Simulation summary

We ran GGA-PBE on SnSiGe₂ in #156 (at 6 GPa) and found that its DOS within ~0.2 eV of EF is 0.094 states/eV per atom.

When AuMn2VO4 in Pmmm is calculated with r²SCAN, the DOS within ~0.2 eV of EF is 0.344 states/eV per atom, the DOS spin polarization near EF is 58.10 % and the largest local magnetic moment (spin contribution) is 4.472 μB.